First-principles data

| formula | system | theory | remark | relative energy of the parent bulk polymorph, referenced to bulk monoclinic P21/c [meV per cation] |
|---|---|---|---|---|
| a free-standing (011) film of 8 cation layers cut from polar orthorhombic (Pca21) ZrO2 | polar axis c, with 1 × (O replaced by NH) on each face per 38 Å² cell | one-shot HSE06 on r2SCAN+rVV10 orbitals and geometries | not checked against measurements | 62.4 |
| a free-standing (112) film of 8 cation layers cut from tetragonal (P42/nmc) Hf0.5Zr0.5O2 | indexed on a 3.6 × 3.6 × 5.2 Å cell, Hf and Zr in alternate planes, with 1 NH3 taken up on each face per 37 Å² cell | one-shot HSE06 on r2SCAN+rVV10 orbitals and geometries | not checked against measurements | 125.9 |
| free-standing slab model of the (011) surface of polar orthorhombic Pmn2_1 HfO2 containing 5 cation layers | orientation indexed to a 3.4 × 5.1 × 3.8 Å cell, 1 HF taken up at each surface in every 43 Å² lateral cell, face naming from the as-cut polarization | one-shot HSE06 on r2SCAN+rVV10 orbitals and geometries | not checked against measurements | 136.2 |